Simulation summary

[r2SCAN+rVV10] Ho2CdS4 spinel: formation energy = -1.96 eV per atom